Calculated properties

At the LDA level, Br₃ClLi₈O₂ (Amm2, #38) shows a ΔHf of -1.98 eV/atom.
According to r2SCAN, Br₄HgTl₂ (C2/m, #12) has an electron effective mass of 0.53 mₑ.
At the BEEF-vdW level, a neutral vacancy on the O sublattice (site 4 of 10) in B₄CuLi₆O₁₀ (P1, #1) (42-atom cell, from the pure elements) (remark: doubtful: it includes the strain energy of another functional's geometry) shows a ΔEf of 4.62 eV.
According to HSE06, the (100) surface of Pd₅Pt (C2/m, #12) (6.7 Å film) has a N(E) within ~0.2 eV of EF of 0.928 states/eV per atom.
At the MACE-MPA-0 (machine-learned potential) level, the (001) surface of AgS₈V₄ (I4̄m2, #119) (4.8 Å film) shows a surface energy σ of 0.18 J m⁻².
At the r2SCAN level, N on the O site (2-fold site) in indium titanate (Cmcm, #63) (1 in 30) shows a calculated maximum gap around the Fermi energy of 1.513 eV and a calculated occupied-unoccupied gap of 1.040 eV.
At the MACE-MPA-0 (machine-learned potential) level, GeNiRhSi₃ (Pm, #6) shows a G_VRH of 28.31 GPa, an aggregate Young's modulus Y (VRH) of 79.76 GPa, a highest Γ-point phonon frequency of the simulation cell of 327.8 cm^-1, an energy of mixing ΔE_mix (reference states: RhNiSi₄ and RhNiGe₄, both in space group R3̄m) of 15.87 meV/atom, a Poisson's ratio (Voigt–Reuss–Hill average) of 0.409 and a vL (polycrystal) of 5.599 km/s.
At the r2SCAN level, Ag₄CoSc₅ (P4/mmm, #123) shows a N(E) within ~0.2 eV of EF of 0.704 states/eV per atom, a spin polarization near the Fermi level of 5.21 % and a largest local spin magnetic moment μ_spin of 1.453 μ_B.
At the HSE06 level, the (100) surface of B₂Mn₂Zr (I4/mmm, #139) (11.8 Å film) (remark: doubtful: it includes the strain energy of another functional's geometry) shows a surface energy σ of 1.90 J m⁻².
According to r²SCAN+SOC, the (100) surface of Al₃Ga₈ (C2/m, #12) (12.8 Å film) has a vacuum work function of 4.42 eV.
According to HSE06, In on the Ge site (site 1 of 6) in Ge₃SiSn (Cm, #8) (1 in 18) (remark: doubtful: it includes the strain energy of another functional's geometry) has a substitution energy of 0.81 eV.
At the r2SCAN level, the (100) surface of Bi₂CaNbO₈ (Cmmm, #65) (10.4 Å film) shows a vacuum work function of 6.85 eV.
At the r2SCAN level, Sc3Pd2Al3Ga (P-6) shows a ΔHf of -0.85 eV/atom.
According to HSE06, Re substituting for Cu in MgCu2SiS4 (Pmn21) (1 in 8) (remark: doubtful: differences from other cells or methods may come from unequal k-meshes, smearings or other settings) has a largest local spin magnetic moment μ_spin of 0.985 μ_B.
At the r2SCAN level, CdPb₂S₃ (Immm, #71) shows an a-axis length of 4.059 Å, a b-axis length of 5.896 Å and a length of lattice vector c of 12.31 Å.
According to HSE06, Pt₄Ta₃V (Fmm2, #42) has a N(E) within ~0.4 eV of EF of 0.395 states/eV per atom, a spin polarization near the Fermi level of -31.46 %, a largest local spin magnetic moment μ_spin of 1.757 μ_B and an energy of mixing ΔE_mix (reference states: VPt and TaPt, both in space group Pmma) of -99.68 meV/atom.